Compound	Case	Method	Remark	Result
amorphous InGaZnO4 (cooled at 270 K/ps)	O atom (bonded to 1 Ga and 2 Zn at 1.82 to 1.93 Å), defect-free, quenched sample 1	r²SCAN with semicore states	such values missed their lab check; a learned potential made the glass	electric quadrupole coupling constant C_Q of the O-17 nucleus 4.03 MHz
a-Ga2O3	O atom (neighbours Ga at 1.77 Å (which has 4 O), Ga at 1.89 Å (5 O), Ga at 1.96 Å (3 O); 3.34 Å from the defect) at an O vacancy holding one H (charge -1; as H on metal; the missing O was bonded to 3 Ga; nearest metals Ga at 1.7 Å, Ga at 1.9 Å, Ga at 2.3 Å, Ga at 3.4 Å and Ga at 3.6 Å)	LAK on r²SCAN geometries	such values missed their lab check; a learned potential made the glass; metals trap two of the electrons, and in HSE06 such forms are almost never as stable as charge +1	electric quadrupole coupling constant C_Q of the O-17 nucleus 4.57 MHz; asymmetry parameter η of the electric field gradient tensor 0.44
amorphous In-Ga-Zn oxide (In:Ga:Zn = 1:1:4)	O atom (bonded to 1 In, 1 Ga and 2 Zn; 3.47 Å from the defect) at an O vacancy holding one H (charge -1; as H on metal; the missing O was bonded to 4 Zn; nearest metals Zn at 1.5 Å, Zn at 1.7 Å, In at 2.1 Å, Zn at 2.7 Å and Zn at 3.3 Å)	HSE06 on r²SCAN geometries	such values missed their lab check; a learned potential made the glass; it may ionize in a larger cell; metals trap two of the electrons, and in HSE06 such forms are almost never as stable as charge +1	electric quadrupole coupling constant C_Q of the O-17 nucleus 2.56 MHz
amorphous 1:1:2 indium-gallium-zinc oxide	O atom (bonded to 1 In, 1 Ga and 1 Zn; 3.01 Å from the defect) at an O vacancy (charge 0; the missing O was bonded to 1 In, 1 Ga and 2 Zn; nearest metals Zn at 1.6 Å, Zn at 1.7 Å, In at 2.1 Å, Ga at 2.9 Å and Ga at 3.7 Å)	LAK on r²SCAN geometries	such values missed their lab check; a learned potential made the glass; includes a lasting rearrangement of the glass	electric quadrupole coupling constant C_Q of the O-17 nucleus 4.02 MHz